DFT results

We ran r2SCAN on Sc6NiAl2 (space group P-62m) and found that its absorption cross section per unit volume of a small sphere in water from 400 to 700 nm is 20 μm²/μm³ and its absorption cross section per unit volume of a small sphere in water from 700 to 1350 nm is 6.3 μm²/μm³.
We ran r2SCAN on Ag4Au3 (space group Immm) and found that its absorption cross section per unit volume of a small sphere in water from 400 to 700 nm is 40 μm²/μm³ and its absorption cross section per unit volume of a small sphere in water from 700 to 1350 nm is 0.83 μm²/μm³.
We ran r2SCAN on ScCu4ZnAl2 (space group R-3m) and found that its absorption cross section per unit volume of a small sphere in water from 400 to 700 nm is 18 μm²/μm³ and its absorption cross section per unit volume of a small sphere in water from 700 to 1350 nm is 5.7 μm²/μm³.
We ran r2SCAN on Pd7ZnAs2 (space group I4/mmm) and found that its absorption cross section per unit volume of a small sphere in water from 400 to 700 nm is 18 μm²/μm³ and its absorption cross section per unit volume of a small sphere in water from 700 to 1350 nm is 4.9 μm²/μm³.